Computed values

Zr3Sb [Pm-3m]; DFT-r2SCAN; heat of formation: -0.47 eV per atom
CoNi₅ [P6̄m2, No. 187]; DFT (LDA); heat of formation: 0.02 eV per atom